Computed values

Formula, Symmetry, Method, min. optical phonon freq. at Γ (imag. as negative) [cm⁻¹]
tetragonal hafnium germanate, I4̄m2, DFT-PBE, 134.3
tetragonal Al₃W, I4/mmm, DFT-PBE, 182.3